Simulation summary

r2SCAN+rVV10 run on bare InAs(110), reaction AlMe3 → AlMe2* + Me* (dissociative adsorption), 1.57 nm² cell (remark: this method missed its lab check on barriers) finished: activation barrier from the adsorbed state = 0.55 eV, transition-state energy relative to the separated reactants = -0.70 eV, reverse barrier = 0.36 eV
rev-vdW-DF2//r2SCAN+rVV10 run on bare (111) facet of bixbyite-structured Y2O3, ligand transfer O* + NbCl5 → O-NbCl4* + Cl*, which hands Cl to a top Y atom (originally bonded to 5 O), 1.94 nm² supercell (remark: not checked against measurements; a higher saddle may lie on the way; the ligand ends on another atom) finished: intrinsic activation energy (relative to the adsorbed reactant) = 1.57 eV, transition-state energy relative to the separated reactants = -2.07 eV, reverse barrier = 1.79 eV
rev-vdW-DF2//r2SCAN+rVV10 run on hydroxylated α-cristobalite SiO2(101) (4.9 OH/nm², single silanols), etch step (*O)3SiF + H2O(g) → (*O)2SiF(OH) + *OH (H2O breaking the Si-O back bond; biaxially strained by +4%), cell area 1.76 nm² (remark: r2SCAN+rVV10 missed its lab check on barriers; a higher saddle may lie on the way; the reference surface relaxed to a lower form) finished: energy barrier from the adsorbed reactants to the transition state = 1.45 eV, transition-state energy relative to the separated reactants = 0.82 eV, reverse barrier = 0.67 eV
RPBE//r2SCAN+rVV10 run on adsorbate-free GaSb(110), etch step HF(g) → F (on 1 Ga) + H (on 1 Sb) (HF splitting its H-F bond, starting over Ga and Sb), cell area 1.58 nm² (remark: not checked against measurements) finished: energy barrier from the adsorbed reactants to the transition state = 0.53 eV, transition-state energy relative to the separated reactants = 0.36 eV, reverse barrier = 0.49 eV
HSE06-D3(BJ)//r2SCAN+rVV10 run on a-Si3N4 with 4.3 NH2/nm² and 4.3 NH/nm², etch step (*N)2SiF2 + HF(g) + NH3(g) → (*N)SiF3 + *NH + NH3(g) (HF breaking the Si-N back bond, with NH3 as the proton's relay; once the site has reacted with 1 HF), attack on the 1.71 Å bond of the Si with pre-reaction bonds to F (1.59, 1.60 Å) and N (1.71, 1.73 Å), in a cell of 1.16 nm² (remark: r2SCAN+rVV10 missed its lab check on barriers; a lower path may exist; its edge-sharing tetrahedra may be unusually reactive; one patch of a glass that a learned potential made; one site of one small amorphous model; the surface is metastable, as it has a lower form) finished: energy barrier from the adsorbed reactants to the transition state = 1.08 eV, transition-state energy relative to the separated reactants = -0.16 eV, reverse activation energy relative to the adsorbed products = 0.94 eV
RPBE//r2SCAN+rVV10 run on (100) surface of Si0.5Ge0.5 whose dimers each carry OH on silicon and H on germanium, on alternate sides of the row, etch step (*Ge)2(*GeH)Si(OH) + HF(g) + H2O(g) → (*Ge)(*GeH)SiF(OH) + *GeH + H2O(g) (HF breaking the Si-Ge back bond, with H2O as the proton's relay), central Si with r(Si–O) = 1.66 Å and r(Si–Ge) = 2.39, 2.39, 2.46 Å before reaction, scissile bond 2.39 Å, A_cell = 1.22 nm² (remark: r2SCAN+rVV10 missed its lab check on barriers; a lower path may exist; one random arrangement of the alloy) finished: energy barrier from the adsorbed reactants to the transition state = 1.80 eV, transition-state energy relative to the separated reactants = 1.24 eV, reverse activation energy relative to the adsorbed products = 1.57 eV
HSE06-D3(BJ)//r2SCAN+rVV10 run on clean anatase TiO2 (101) surface, reaction SiH2Cl2 → SiH2Cl* + Cl* (dissociative adsorption), cell area 1.16 nm² (remark: r2SCAN+rVV10 missed its lab check on barriers; other bonds change too) finished: E_a (from the adsorbed state) = 0.26 eV, transition-state energy relative to the separated reactants = -0.59 eV, reverse barrier from an intermediate = 1.10 eV, largest energy rise from any state to any later state along the reaction coordinate = 0.26 eV
RPBE//r2SCAN+rVV10 run on a-Si2N2O (1.7 NH2 nm⁻², 3.4 OH nm⁻², 3.4 NH nm⁻²), etch step (*NH)2(*O)Si(OH) + HF(g) → (*NH)2SiF(OH) + *OH (HF breaking the Si-O back bond), attack on the 1.66 Å bond of the Si with pre-reaction bonds to O (1.62, 1.66 Å) and N (1.70, 1.73 Å), in a cell of 1.18 nm² (remark: r2SCAN+rVV10 missed its lab check on barriers; a higher saddle may lie on the way; its edge-sharing tetrahedra may be unusually reactive; one patch of a glass that a learned potential made; one site of one small amorphous model; the surface is metastable, as it has a lower form) finished: energy barrier from the adsorbed reactants to the transition state = 1.85 eV, transition-state energy relative to the separated reactants = 1.34 eV
RPBE//r2SCAN+rVV10 run on chlorinated α-Al2O3(0001) carrying 5.1 terminal Cl and 5.1 μ-OH groups per nm², reaction O-H* + SiCl4 → O-SiCl3* + HCl (first ligand exchange), cell area 1.37 nm² (remark: r2SCAN+rVV10 missed its lab check on barriers) finished: E_a (from the adsorbed state) = 4.15 eV, transition-state energy relative to the separated reactants = 4.27 eV, reverse activation energy relative to the adsorbed products = 1.40 eV, overall energy barrier including desorption (largest rise from any state to a subsequent one) = 4.27 eV
HSE06-D3(BJ)//r2SCAN+rVV10 run on H-precovered InN(0001), reaction H2O(g) + H* → OH* + H2(g) (exchange with a surface group; the molecule's H atom bonds to the surface group's H atom, and the rest of the molecule stays on the surface) at a surface In atom, H-covered to 0.75 monolayer, 1.30 nm² periodic surface cell (remark: not checked against measurements) finished: activation barrier from the adsorbed state = 0.79 eV, transition-state energy relative to the separated reactants = -0.32 eV, reverse activation energy from the adsorbed products = 0.21 eV
r2SCAN+rVV10 run on clean AlN(000-1)-2×2 with Al adatoms, reaction Al(CH3)3(g) → Al(CH3)2* + CH3* (dissociative adsorption; Al(CH3)2 goes to the N rest atom and CH3 to the Al adatom) at an adatom and the nearest rest atom (bare Al and bare N), 1.00 nm² cell (remark: this method missed its lab check on barriers) finished: activation barrier from the adsorbed state = 0.07 eV, transition-state energy relative to the separated reactants = -3.49 eV
HSE06-D3(BJ)//r2SCAN+rVV10 run on H-terminated Si(100)-(2×1) with one H per dimer atom, reaction Si-H* + SiH2(NHtBu)2 → Si-NHtBu* + SiH3(NHtBu) (ligand's swap with surface hydrogen), cell area 1.18 nm² (remark: not checked against measurements) finished: E_a (from the adsorbed state) = 1.39 eV, transition-state energy relative to the separated reactants = 0.68 eV, reverse activation energy relative to the adsorbed products = 1.19 eV, overall energy barrier including desorption (largest rise from any state to a subsequent one) = 1.39 eV